Computed values

aqueous cleavage of the Ge-O bond of Ge(OH)3-OSiH3 (a cluster model of SiGe's oxide) by NH2OH (by its O), 3 further explicit waters, etchant at 1 mol/L, associative path by LC-ωPBE-D3(BJ)/SMD//B3LYP-D4 (remark: this method missed its lab check) → Gibbs free energy of activation ΔG‡ at 25 °C for the greatest climb from the reactants or any previously reached minimum 63.7 kJ mol⁻¹, lg(k/s⁻¹) per bond from Eyring theory at 25 °C and c(etchant) = 1 mol/L 1.6
breaking of the In-O bond by HF(aq) in indium silicate modeled as the cluster In(OH)₂(H₂O)-OSi(OH)₃, 3 further explicit waters, etchant at 1 mol/L, a path on which the metal first binds the new group by ωB97M-V/SMD//B3LYP-D4 (remark: this method missed its lab check; the metal has fewer neighbors than in many solids, so may react far more easily than its film; the metal may hold too few waters; ωB97M-V's barriers on metals are below measured ones; forms with a further bridge, which can be much lower, were left out) → Gibbs free energy of activation ΔG‡ at 25 °C for the greatest climb from the reactants or any previously reached minimum 37.1 kJ mol⁻¹, lg(k/s⁻¹) per bond from Eyring theory at 25 °C and c(etchant) = 1 mol/L 6.3
the aqueous cleavage of the Si-Ge bond of SiH2(GeH3)-GeH3 (a cluster model of SiGe) by HF, 3 further explicit waters, etchant at 1 mol/L, associative path by PBE0-D3(BJ)/SMD//B3LYP-D4 (remark: this method missed its lab check; ωB97M-V's barriers for Ge and SiGe are far above those from measured etch rates) → Gibbs free energy of activation ΔG‡ at 25 °C for the greatest climb from the reactants or any previously reached minimum 94.5 kJ mol⁻¹, lg(k/s⁻¹) per bond from Eyring theory at 25 °C and c(etchant) = 1 mol/L -3.8
the aqueous cleavage of the Si-N bond of Si(NH2)3-NHSiF3 (a cluster model of silicon nitride) by HF with H3O⁺, 3 further explicit waters, etchant at 1 mol/L, its parts already together, associative path by PBE0-D3(BJ)/SMD//B3LYP-D4 (remark: this method missed its lab check; probably overstates the barrier, as another protonated group would leave first; ωB97M-V's Si-N barriers are far below those from measured etch rates) → Gibbs free energy of activation ΔG‡ at 25 °C for the greatest climb from the reactants or any previously reached minimum 79.5 kJ mol⁻¹, log10(k_Eyring/s⁻¹) per bond at 25 °C with 1 mol/L pre-associated etchant -1.1